Calculated properties

intermetallic Ta3Ni in #223
functional: DFT-r2SCAN
lattice constant a: 5.065 Å
density: 15.37 g/cm³
mean distance to the nearest neighbour: 2.607 Å
mean distance from Ta to its 14 nearest neighbours: 2.943 Å